Relaxed structures from a DFT study of Ge on Si's site near the interface of SiO2 on Si0.75Ge0.25(001) strained to Si

They can include metastable forms and reference structures, such as a clean host or a free molecule. Learned potentials proposed many of the starting structures, and made any amorphous part.

A periodic cell (Ge21H6O69Si112, charge -2), relaxed in r2SCAN:
208
Lattice="10.8886 0 0 0 10.8886 0 0.5327 0.1803 30.2467" pbc="T T T"
O 2.831 8.213 0.127
O 8.348 2.723 0.229
Si 1.679 7.123 0.611
Si 1.314 1.304 0.74
Si 4.413 4.125 0.67
Si 3.947 9.326 0.652
Si 7.274 1.588 0.778
Si 7.479 7.397 0.79
Si 9.159 9.114 0.767
Si 9.457 3.785 0.854
Si 2.826 5.432 1.858
Si 2.848 0.046 1.986
Si 8.347 5.531 1.978
Si 0.109 8.218 1.977
Si 5.593 8.221 1.952
Si 5.705 2.785 2.068
Si 8.308 10.861 2.101
Si 0.061 2.619 2.188
Si 4.232 1.422 3.331
Si 1.524 4.079 3.322
Si 4.215 6.801 3.266
Si 7.028 4.164 3.409
Si 9.717 6.822 3.384
Si 1.491 9.56 3.354
Si 6.873 9.561 3.415
Si 9.619 1.296 3.53
Si 2.896 2.775 4.701
Ge 5.544 5.458 4.743
Si 2.886 8.182 4.653
Si 8.316 8.2 4.694
Si 8.322 2.771 4.781
Ge 0.147 5.41 4.76
Ge 0.132 10.83 4.841
Ge 5.517 10.913 4.79
Ge 1.552 6.841 6.133
Ge 6.968 6.86 6.147
Si 4.163 9.503 6.145
Ge 1.54 1.411 6.15
Ge 6.944 1.421 6.18
Si 4.202 4.086 6.157
Si 9.671 4.061 6.189
Si 9.618 9.48 6.188
Si 5.546 2.764 7.544
Si 2.88 5.44 7.536
Si 8.312 5.428 7.515
Si 5.546 8.199 7.522
Si 11.003 8.155 7.52
Si 2.853 10.869 7.523
Si 8.302 10.881 7.536
Si 11.02 2.728 7.551
Si 4.185 1.386 8.861
Si 9.641 1.376 8.901
Si 1.525 4.064 8.886
Si 6.961 4.081 8.886
Si 4.207 6.837 8.897
Si 9.651 6.799 8.872
Si 1.488 9.509 8.871
Si 6.928 9.532 8.886
Si 8.297 8.159 10.206
Si 2.882 2.733 10.26
Si 8.306 2.746 10.268
Ge 5.568 5.429 10.272
Ge 11.001 5.395 10.252
Si 2.853 8.199 10.253
Ge 10.987 10.845 10.275
Ge 5.521 10.905 10.251
Si 9.592 9.46 11.639
Ge 1.529 1.363 11.666
Ge 6.896 1.419 11.685
Si 4.217 4.058 11.684
Si 9.654 4.057 11.691
Ge 1.521 6.788 11.658
Ge 6.976 6.829 11.686
Si 4.16 9.563 11.668
Si 11.026 2.711 13.028
Si 2.91 5.415 13.05
Si 10.929 8.091 12.985
Si 5.544 8.23 12.98
Si 8.214 10.805 12.959
Si 5.53 2.777 13.141
Si 8.334 5.419 13.078
Si 2.857 10.888 13.114
Si 9.587 1.275 14.218
Si 1.421 9.408 14.289
Si 1.554 4.045 14.385
Si 4.26 6.878 14.355
Si 6.876 9.517 14.411
Si 4.183 1.415 14.53
Si 6.976 4.125 14.486
Si 9.639 6.797 14.48
Si 10.889 10.739 15.531
Si 8.373 2.638 15.68
Si 2.801 8.148 15.69
Ge 11.086 5.403 15.795
Ge 5.767 5.738 15.826
Si 8.28 8.227 15.788
Si 3.037 2.971 15.906
Ge 5.574 10.912 15.884
O 1.083 0.915 16.174
Si 10.078 3.606 16.96
Si 7.297 1.154 17.132
Si 4.206 4.599 17.061
Si 1.809 6.562 17.106
Si 3.95 9.612 17.082
Si 9.432 9.766 17.079
Si 0.824 1.992 17.353
O 2.332 2.599 17.415
Ge 6.929 7.193 17.487
O 3.021 5.592 17.648
O 8.37 10.901 17.65
H 3.017 10.53 17.796
H 9.661 3.94 18.337
O 5.009 3.972 18.342
O 6.806 2.007 18.446
O 1.103 7.203 18.436
O 9.999 8.974 18.417
O 0.338 1.083 18.617
Si 5.335 8.576 18.606
Si 6.321 3.41 19.085
O 7.546 4.482 19.142
O 9.583 6.421 19.188
Si 10.63 7.671 19.154
Si 7.996 6.042 19.361
O 5.937 9.862 19.475
O 4.744 7.558 19.774
Ge 10.904 1.256 20.297
O 5.855 3.13 20.599
O 9.206 1.221 20.717
O 0.665 2.79 20.744
O 11.034 8.125 20.661
O 4.636 0.821 21.002
O 7.742 6.336 20.964
Si 5.62 10.43 20.959
O 0.766 10.749 21.027
O 3.261 3.015 21.221
Si 4.715 2.376 21.446
Si 4.56 7.704 21.377
O 1.612 5.043 21.616
Si 10.928 9.422 21.617
O 7 10.892 21.641
Si 1.777 3.421 21.725
O 3.039 7.322 21.766
O 4.903 9.235 21.795
O 9.345 9.724 21.831
Si 8.563 0.252 21.858
O 5.524 6.71 22.204
Si 7.017 6.132 22.401
Si 2.345 6.113 22.577
O 6.98 4.572 22.865
O 5.198 2.551 22.986
O 0.75 9.142 23.031
O 1.453 2.85 23.203
O 8.761 0.939 23.301
O 3.486 5.265 23.351
O 7.71 6.976 23.603
O 1.35 6.693 23.702
Si 6.202 3.513 23.824
H 1.907 3.204 23.975
Si 0.656 8.057 24.217
O 10.015 7.73 24.523
Si 8.095 1.211 24.741
O 7.213 2.566 24.653
O 5.342 4.363 24.9
Si 3.922 5.123 24.894
Si 8.567 7.22 24.956
O 7.182 10.812 25.157
O 2.743 4.208 25.533
O 1.356 8.633 25.532
O 4.049 6.578 25.572
O 9.319 1.454 25.765
O 8.698 5.816 25.763
O 7.946 8.379 25.91
O 5.433 8.841 25.957
H 2.847 10.596 26.081
Si 6.875 9.572 26.172
O 0.761 2.704 26.384
Si 4.546 7.669 26.669
Si 2.15 9.452 26.681
Si 10.162 2.252 26.889
Si 2.035 3.587 26.853
O 9.362 3.627 27.218
Si 8.973 5.205 27.245
O 3.247 8.405 27.294
O 3.124 2.645 27.578
O 5.291 4.178 27.658
O 6.923 10.208 27.66
O 1.625 4.814 27.803
O 5.417 6.851 27.766
O 1.104 9.996 27.781
O 10.193 6.053 27.916
O 5.373 1.47 27.973
O 10.362 1.21 28.111
O 7.608 5.37 28.079
Si 4.574 2.845 28.27
Si 6.026 5.462 28.358
Si 6.158 0.263 28.745
Si 0.587 5.561 28.801
Si 11.04 10.796 28.827
O 9.938 9.773 29.421
O 1.399 6.761 29.507
O 5.107 10.222 29.545
H 7.716 7.336 29.602
O 7.233 0.977 29.701
O 4.431 3.143 29.848
O 10.916 4.478 29.843
H 2.359 2.437 29.997
O 5.764 5.384 29.952
O 0.999 0.38 30.103

A periodic cell (Ge21H6O69Si112, charge -1, net moment 1 μB), relaxed in r2SCAN:
208
Lattice="10.8886 0 0 0 10.8886 0 0.5327 0.1803 30.2467" pbc="T T T"
O 2.823 8.203 0.14
O 8.34 2.714 0.237
Si 1.667 7.109 0.601
Si 3.941 9.321 0.642
Si 1.297 1.288 0.727
Si 4.403 4.117 0.657
Si 7.263 1.576 0.768
Si 9.453 3.781 0.842
Si 7.465 7.386 0.774
Si 9.149 9.106 0.756
Si 2.818 5.423 1.854
Si 5.587 8.211 1.947
Si 2.838 0.041 1.979
Si 8.336 5.526 1.97
Si 0.102 8.208 1.969
Si 5.694 2.775 2.059
Si 8.3 10.854 2.096
Si 0.057 2.615 2.183
Si 4.225 1.412 3.328
Si 1.514 4.075 3.322
Si 4.21 6.788 3.263
Si 1.481 9.555 3.347
Si 7.015 4.156 3.4
Si 9.71 6.813 3.378
Si 6.864 9.556 3.41
Si 9.617 1.287 3.521
Si 2.888 2.767 4.704
Ge 5.541 5.452 4.74
Si 2.88 8.177 4.651
Si 8.309 8.193 4.698
Si 8.319 2.764 4.777
Ge 0.145 5.411 4.76
Ge 0.129 10.824 4.837
Ge 5.515 10.912 4.788
Ge 1.532 1.402 6.146
Ge 1.547 6.838 6.129
Ge 6.959 6.85 6.142
Si 4.16 9.501 6.14
Ge 6.94 1.416 6.175
Si 4.199 4.082 6.154
Si 9.668 4.06 6.181
Si 9.616 9.478 6.186
Si 11.02 2.727 7.55
Si 5.55 2.761 7.543
Si 2.878 5.443 7.535
Si 8.31 5.429 7.513
Si 5.548 8.197 7.52
Si 11.006 8.155 7.522
Si 2.85 10.871 7.523
Si 8.3 10.883 7.537
Si 4.186 1.384 8.861
Si 9.643 1.373 8.905
Si 1.523 4.066 8.885
Si 6.959 4.083 8.889
Si 4.209 6.835 8.899
Si 9.653 6.795 8.872
Si 1.486 9.512 8.876
Si 6.925 9.533 8.886
Si 8.3 8.161 10.208
Si 2.886 2.737 10.262
Si 8.307 2.748 10.276
Ge 5.574 5.435 10.278
Ge 11.005 5.399 10.255
Si 2.856 8.201 10.26
Ge 5.524 10.907 10.253
Ge 10.995 10.854 10.282
Si 9.598 9.467 11.638
Ge 1.535 1.368 11.669
Ge 6.895 1.418 11.684
Si 4.223 4.065 11.685
Si 9.659 4.061 11.695
Ge 1.52 6.79 11.658
Ge 6.981 6.831 11.688
Si 4.168 9.566 11.672
Si 11.037 2.715 13.035
Si 10.937 8.096 12.991
Si 5.556 8.235 12.987
Si 8.217 10.815 12.963
Si 5.543 2.783 13.146
Si 2.915 5.428 13.054
Si 8.34 5.428 13.085
Si 2.864 10.898 13.12
Si 9.595 1.281 14.224
Si 1.427 9.417 14.295
Si 1.56 4.055 14.393
Si 4.269 6.884 14.361
Si 6.884 9.524 14.418
Si 4.194 1.419 14.538
Si 6.983 4.134 14.494
Si 9.649 6.801 14.489
Si 10.902 10.751 15.543
Si 8.382 2.647 15.688
Si 2.811 8.156 15.696
Ge 11.096 5.412 15.806
Ge 5.777 5.747 15.835
Si 8.288 8.233 15.799
Si 3.045 2.977 15.915
Ge 5.585 10.919 15.893
O 1.094 0.934 16.171
Si 10.088 3.614 16.969
Si 7.308 1.162 17.14
Si 4.216 4.605 17.07
Si 1.819 6.572 17.115
Si 3.958 9.62 17.087
Si 9.445 9.773 17.09
Si 0.833 1.999 17.365
O 2.341 2.608 17.419
Ge 6.939 7.201 17.495
O 3.031 5.6 17.649
O 8.38 10.908 17.651
H 3.022 10.544 17.787
O 5.02 3.977 18.345
H 9.666 3.954 18.342
O 6.813 2.014 18.448
O 1.113 7.212 18.44
O 10.01 8.979 18.42
O 0.339 1.081 18.615
Si 5.341 8.586 18.614
Si 6.331 3.416 19.093
O 7.556 4.487 19.134
O 9.593 6.426 19.186
Si 10.639 7.677 19.163
Si 8.008 6.043 19.368
O 5.943 9.874 19.473
O 4.753 7.563 19.774
Ge 10.911 1.262 20.302
O 5.867 3.136 20.604
O 9.213 1.234 20.72
O 0.681 2.8 20.716
O 11.041 8.13 20.668
O 4.636 0.83 20.995
O 7.748 6.336 20.965
Si 5.623 10.442 20.96
O 0.771 10.753 21.029
O 3.271 3.033 21.21
Si 4.718 2.385 21.446
Si 4.566 7.711 21.38
O 1.614 5.053 21.609
Si 10.928 9.429 21.622
O 7.003 10.909 21.636
Si 1.783 3.431 21.711
O 3.045 7.329 21.764
O 4.91 9.243 21.791
O 9.344 9.73 21.819
Si 8.566 0.261 21.857
O 5.531 6.717 22.204
Si 7.021 6.133 22.404
Si 2.348 6.119 22.573
O 6.981 4.574 22.868
O 5.197 2.555 22.987
O 0.74 9.15 23.04
O 1.452 2.847 23.181
O 8.764 0.935 23.305
O 3.487 5.268 23.346
O 7.721 6.978 23.599
O 1.355 6.7 23.7
Si 6.202 3.514 23.826
H 1.904 3.193 23.958
Si 0.658 8.059 24.222
O 10.022 7.721 24.543
Si 8.089 1.206 24.74
O 7.211 2.564 24.654
O 5.341 4.365 24.902
Si 3.918 5.12 24.889
Si 8.568 7.216 24.958
O 7.171 10.809 25.153
O 2.74 4.199 25.525
O 1.363 8.636 25.535
O 4.037 6.571 25.577
O 9.307 1.442 25.774
O 8.685 5.809 25.765
O 7.941 8.374 25.91
O 5.426 8.834 25.952
H 2.847 10.602 26.103
Si 6.869 9.566 26.162
O 0.752 2.696 26.379
Si 4.54 7.664 26.666
Si 2.152 9.451 26.687
Si 2.028 3.579 26.84
Si 10.155 2.244 26.888
O 9.357 3.619 27.225
Si 8.963 5.196 27.243
O 3.248 8.403 27.304
O 3.113 2.638 27.574
O 5.282 4.171 27.659
O 6.915 10.2 27.655
O 1.618 4.805 27.795
O 5.413 6.846 27.766
O 1.102 9.983 27.794
O 10.181 6.046 27.919
O 5.364 1.464 27.974
O 10.36 1.206 28.116
O 7.602 5.36 28.087
Si 4.562 2.838 28.262
Si 6.018 5.456 28.351
Si 6.15 0.254 28.733
Si 0.581 5.551 28.788
Si 11.029 10.785 28.823
O 9.919 9.761 29.416
O 1.39 6.75 29.503
O 5.101 10.215 29.543
H 7.707 7.332 29.586
O 7.225 0.963 29.697
O 4.415 3.135 29.845
O 10.917 4.47 29.841
O 5.754 5.38 29.949
H 2.343 2.409 29.974
O 0.968 0.357 30.122

A periodic cell (Ge21H6O69Si112), relaxed in r2SCAN:
208
Lattice="10.8886 0 0 0 10.8886 0 0.5327 0.1803 30.2467" pbc="T T T"
O 2.829 8.211 0.145
O 8.345 2.723 0.237
Si 4.407 4.128 0.634
Si 1.67 7.114 0.583
Si 3.948 9.333 0.624
Si 1.295 1.293 0.707
Si 7.264 1.582 0.749
Si 7.465 7.392 0.75
Si 9.154 9.117 0.737
Si 9.461 3.795 0.821
Si 2.824 5.433 1.842
Si 5.596 8.22 1.934
Si 2.843 0.055 1.964
Si 5.697 2.784 2.042
Si 8.339 5.539 1.954
Si 0.11 8.217 1.953
Si 8.305 10.866 2.082
Si 0.066 2.63 2.169
Si 4.22 6.792 3.25
Si 4.233 1.419 3.316
Si 1.517 4.09 3.314
Si 1.485 9.567 3.332
Si 7.017 4.166 3.384
Si 9.717 6.821 3.364
Si 6.868 9.568 3.397
Si 9.63 1.295 3.505
Si 2.888 8.19 4.643
Si 2.895 2.778 4.7
Ge 5.553 5.464 4.731
Si 8.315 8.205 4.697
Ge 5.527 0.04 4.78
Si 8.33 2.773 4.767
Ge 0.157 5.43 4.752
Ge 0.141 10.838 4.827
Ge 1.538 1.412 6.136
Si 4.211 4.096 6.145
Ge 1.555 6.853 6.12
Ge 6.964 6.858 6.132
Si 4.173 9.518 6.129
Ge 6.95 1.428 6.165
Si 9.68 4.076 6.168
Si 9.629 9.495 6.179
Si 0.148 2.743 7.544
Si 5.569 2.777 7.539
Si 8.323 5.449 7.509
Si 2.89 5.465 7.529
Si 0.136 8.173 7.521
Si 5.564 8.213 7.515
Si 2.863 10.893 7.519
Si 8.314 10.905 7.534
Si 4.204 1.4 8.858
Si 9.661 1.389 8.905
Si 1.536 4.087 8.882
Si 6.971 4.104 8.889
Si 4.227 6.85 8.898
Si 9.672 6.809 8.869
Si 1.499 9.534 8.877
Si 6.937 9.554 8.882
Si 8.318 8.182 10.208
Si 2.905 2.759 10.261
Si 8.324 2.768 10.279
Ge 11.026 5.421 10.258
Ge 5.596 5.46 10.281
Si 2.874 8.221 10.264
Ge 5.544 10.93 10.254
Ge 11.018 10.88 10.286
Si 9.618 9.492 11.634
Ge 1.557 1.391 11.671
Ge 6.911 1.438 11.683
Si 4.242 4.09 11.684
Si 9.68 4.084 11.696
Ge 1.536 6.811 11.659
Ge 7.001 6.852 11.689
Si 4.191 9.587 11.672
Si 11.063 2.739 13.04
Si 10.96 8.12 12.994
Si 5.582 8.258 12.991
Si 8.237 10.843 12.966
Si 5.567 2.807 13.149
Si 2.935 5.456 13.057
Si 8.361 5.455 13.09
Si 2.886 10.924 13.124
Si 9.617 1.306 14.227
Si 1.448 9.442 14.299
Si 1.582 4.082 14.398
Si 4.293 6.908 14.365
Si 6.908 9.55 14.423
Si 4.219 1.442 14.543
Si 7.004 4.16 14.499
Si 9.672 6.824 14.495
Si 10.927 10.779 15.549
Si 8.406 2.674 15.692
Si 2.834 8.182 15.697
Ge 11.12 5.438 15.812
Ge 5.801 5.774 15.84
Si 8.312 8.258 15.804
Si 3.068 3.002 15.922
Ge 5.61 10.944 15.897
O 1.117 0.969 16.163
Si 10.112 3.639 16.974
Si 7.332 1.187 17.144
Si 4.239 4.63 17.075
Si 1.843 6.6 17.121
Si 3.981 9.647 17.087
Si 9.471 9.798 17.096
Si 0.855 2.021 17.371
O 2.363 2.632 17.42
Ge 6.963 7.226 17.499
O 3.054 5.627 17.646
O 8.404 10.934 17.647
H 3.041 10.575 17.776
O 5.045 4.003 18.343
H 9.686 3.985 18.343
O 6.834 2.039 18.445
O 1.135 7.24 18.44
O 10.034 9.002 18.42
O 0.354 1.095 18.608
Si 5.362 8.613 18.617
Si 6.354 3.44 19.098
O 7.58 4.51 19.125
O 9.615 6.45 19.181
Si 10.662 7.701 19.17
Si 8.034 6.064 19.372
O 5.961 9.903 19.465
O 4.772 7.586 19.766
Ge 10.931 1.282 20.3
O 5.889 3.159 20.604
O 9.233 1.258 20.714
O 0.705 2.825 20.686
O 11.061 8.153 20.672
O 4.652 0.856 20.985
O 7.766 6.355 20.962
Si 5.639 10.469 20.956
O 0.792 10.774 21.026
O 3.29 3.063 21.195
Si 4.734 2.409 21.442
Si 4.582 7.734 21.374
O 1.628 5.079 21.592
Si 10.946 9.454 21.626
O 7.02 10.934 21.627
Si 1.799 3.457 21.692
O 3.06 7.352 21.752
O 4.927 9.266 21.781
O 9.361 9.756 21.814
Si 8.583 0.286 21.851
O 5.546 6.737 22.194
Si 7.035 6.152 22.4
Si 2.362 6.142 22.56
O 6.994 4.594 22.865
O 5.207 2.577 22.983
O 0.751 9.175 23.046
O 1.459 2.868 23.157
O 8.777 0.962 23.299
O 3.5 5.287 23.333
O 7.733 7 23.593
O 1.372 6.721 23.689
Si 6.214 3.535 23.823
H 1.915 3.205 23.936
Si 0.671 8.075 24.219
O 10.038 7.728 24.542
Si 8.094 1.224 24.732
O 7.219 2.583 24.654
O 5.351 4.387 24.897
Si 3.925 5.136 24.876
Si 8.581 7.231 24.951
O 7.177 10.824 25.139
O 2.748 4.208 25.508
O 1.373 8.645 25.538
O 4.035 6.583 25.574
O 9.307 1.449 25.775
O 8.687 5.822 25.759
O 7.955 8.39 25.904
O 5.436 8.843 25.936
Si 6.877 9.578 26.143
H 2.85 10.622 26.1
O 0.756 2.705 26.366
Si 4.548 7.678 26.654
Si 2.163 9.465 26.682
Si 2.032 3.589 26.818
Si 10.16 2.255 26.877
O 9.366 3.632 27.223
Si 8.966 5.207 27.232
O 3.264 8.424 27.304
O 3.113 2.65 27.564
O 6.918 10.209 27.64
O 5.285 4.184 27.651
O 1.622 4.816 27.777
O 5.422 6.862 27.757
O 1.115 9.992 27.799
O 10.18 6.059 27.918
O 5.367 1.477 27.966
O 10.371 1.222 28.114
O 7.608 5.367 28.086
Si 4.562 2.85 28.246
Si 6.023 5.47 28.335
Si 6.155 0.264 28.712
Si 0.586 5.56 28.767
Si 11.031 10.794 28.81
O 9.917 9.769 29.403
O 1.395 6.758 29.491
O 5.108 10.227 29.532
H 7.713 7.344 29.561
O 7.231 0.967 29.685
O 4.412 3.145 29.834
O 10.932 4.48 29.832
H 2.343 2.404 29.948
O 5.757 5.394 29.939
O 0.951 0.356 30.131

A periodic cell (Ge21H6O69Si112), relaxed in r2SCAN:
208
Lattice="10.8886 0 0 0 10.8886 0 0.5327 0.1803 30.2467" pbc="T T T"
O 8.323 2.705 0.24
O 2.806 8.186 0.151
Si 4.356 4.107 0.629
Si 1.642 7.095 0.59
Si 3.927 9.304 0.643
Si 1.279 1.258 0.693
Si 7.237 1.566 0.749
Si 9.433 3.775 0.839
Si 7.446 7.376 0.768
Si 9.136 9.099 0.755
Si 2.791 5.412 1.854
Si 2.828 0.042 1.971
Si 5.675 2.781 2.036
Si 8.322 5.525 1.974
Si 0.095 8.206 1.969
Si 5.577 8.2 1.954
Si 8.283 10.855 2.089
Si 0.045 2.596 2.164
Si 4.221 1.413 3.32
Si 1.492 4.065 3.321
Si 4.2 6.774 3.264
Si 1.473 9.561 3.347
Si 6.996 4.155 3.395
Si 9.704 6.81 3.38
Si 6.854 9.556 3.411
Si 9.611 1.281 3.517
Si 2.888 2.772 4.71
Ge 5.544 5.46 4.749
Si 2.882 8.186 4.658
Si 8.311 8.202 4.714
Ge 5.522 0.041 4.789
Si 8.322 2.771 4.779
Ge 0.15 5.421 4.764
Ge 0.135 10.839 4.845
Ge 1.552 6.848 6.133
Si 4.173 9.519 6.143
Ge 1.538 1.416 6.157
Ge 6.949 1.426 6.179
Si 4.205 4.092 6.16
Si 9.675 4.076 6.184
Ge 6.961 6.857 6.15
Si 9.628 9.493 6.196
Si 2.896 5.471 7.545
Si 8.331 5.457 7.529
Si 0.143 8.177 7.538
Si 5.572 8.224 7.535
Si 2.873 10.899 7.538
Si 0.157 2.761 7.566
Si 5.575 2.781 7.553
Si 8.322 10.912 7.552
Si 4.219 1.408 8.88
Si 9.676 1.4 8.918
Si 1.544 4.111 8.914
Si 6.979 4.111 8.903
Si 9.683 6.82 8.894
Si 4.235 6.858 8.913
Si 1.511 9.54 8.895
Si 6.951 9.565 8.906
Si 8.34 8.201 10.237
Ge 5.571 0.061 10.284
Si 2.925 2.778 10.278
Si 8.349 2.786 10.29
Ge 5.614 5.478 10.293
Ge 11.049 5.463 10.303
Si 2.892 8.233 10.284
Ge 11.038 10.897 10.301
Ge 1.581 1.408 11.685
Ge 6.957 1.457 11.707
Si 4.264 4.114 11.7
Si 9.7 4.104 11.714
Ge 1.554 6.867 11.721
Ge 7.019 6.866 11.707
Si 9.647 9.518 11.663
Si 4.215 9.595 11.69
Si 5.611 8.274 13.016
Si 8.288 10.871 13.006
Si 5.619 2.842 13.149
Si 11.085 2.754 13.05
Si 2.957 5.477 13.083
Si 8.393 5.485 13.109
Si 11.005 8.217 13.076
Si 2.919 10.941 13.134
Si 9.683 1.32 14.277
Si 1.603 4.085 14.406
Si 4.314 6.932 14.39
Si 1.477 9.566 14.42
Si 6.952 9.563 14.445
Si 4.281 1.452 14.508
Si 7.05 4.183 14.523
Si 9.707 6.863 14.51
Si 8.479 2.711 15.708
Si 2.862 8.216 15.731
Si 11.017 10.955 15.744
Ge 11.143 5.456 15.804
Si 8.361 8.288 15.845
Si 3.119 2.98 15.868
Ge 5.829 5.794 15.857
Ge 5.657 10.971 15.898
O 1.011 1.221 16.449
Si 10.14 3.708 17.03
Si 4.243 4.63 17.04
Si 7.384 1.216 17.135
Si 1.85 6.612 17.125
Si 4.019 9.693 17.097
Si 9.516 9.833 17.151
O 2.602 2.611 17.408
Ge 6.972 7.248 17.513
O 3.061 5.625 17.63
O 8.428 10.957 17.697
Si 1.006 2.334 17.766
H 3.071 10.625 17.771
O 5.031 4.016 18.338
H 9.52 4.213 18.258
O 6.857 2.067 18.429
O 1.123 7.22 18.463
O 10.048 9.025 18.501
Si 5.355 8.608 18.624
O 0.46 1.101 18.8
Si 6.334 3.444 19.083
O 1.22 3.453 19.219
O 7.531 4.532 19.207
O 9.581 6.451 19.211
Si 10.649 7.676 19.191
Si 7.996 6.087 19.403
O 5.985 9.839 19.547
O 4.689 7.574 19.735
Ge 10.841 1.066 20.407
O 5.848 3.09 20.574
Si 1.794 3.592 20.663
O 11.028 8.044 20.731
O 9.147 1.104 20.766
O 4.596 0.783 20.996
O 7.743 6.385 21.007
Si 5.575 10.386 21.015
O 3.225 2.985 21.051
O 0.721 10.63 21.207
Si 4.485 7.664 21.341
Si 4.678 2.353 21.379
O 1.566 4.997 21.411
O 0.684 2.462 21.457
O 2.969 7.248 21.717
Si 10.863 9.284 21.738
O 4.812 9.189 21.802
O 6.929 10.838 21.771
Si 8.503 0.143 21.934
O 9.274 9.609 21.892
O 5.445 6.641 22.134
H 0.854 2.184 22.369
Si 6.942 6.103 22.393
Si 2.284 5.997 22.476
O 6.927 4.529 22.809
O 5.08 2.558 22.931
O 0.669 9.013 23.158
O 8.796 0.87 23.34
O 3.408 5.15 23.259
O 1.238 6.507 23.59
O 7.531 6.924 23.663
Si 6.129 3.481 23.767
Si 0.561 7.822 24.242
O 9.912 7.491 24.467
O 7.139 2.504 24.566
Si 8.048 1.18 24.742
O 5.285 4.334 24.849
Si 3.857 5.085 24.81
Si 8.45 7.123 24.978
O 7.151 10.775 25.152
O 4.016 6.571 25.435
O 2.697 4.229 25.527
O 1.22 8.286 25.624
O 9.247 1.465 25.782
O 8.549 5.732 25.812
O 7.935 8.344 25.92
O 5.41 8.806 25.913
H 2.626 10.378 25.858
Si 6.848 9.529 26.158
O 0.707 2.693 26.352
Si 4.517 7.614 26.576
Si 2.042 9.269 26.623
Si 1.993 3.573 26.812
Si 10.127 2.228 26.899
O 3.23 8.338 27.248
O 9.329 3.587 27.286
Si 8.91 5.157 27.287
O 3.075 2.62 27.544
O 5.279 4.114 27.636
O 6.887 10.167 27.65
O 5.393 6.779 27.661
O 1.579 4.779 27.797
O 1.061 9.891 27.75
O 10.142 6.03 27.911
O 5.315 1.421 27.967
O 10.365 1.155 28.091
Si 4.523 2.804 28.24
O 7.575 5.317 28.171
Si 5.976 5.419 28.324
Si 6.126 0.229 28.723
Si 0.55 5.543 28.776
Si 11.028 10.727 28.79
O 9.906 9.734 29.415
O 1.361 6.746 29.492
O 5.093 10.187 29.549
H 7.688 7.33 29.579
O 7.204 0.954 29.678
O 4.378 3.114 29.826
O 10.892 4.475 29.847
H 2.309 2.394 29.948
O 5.65 5.398 29.915
O 0.997 0.3 30.073
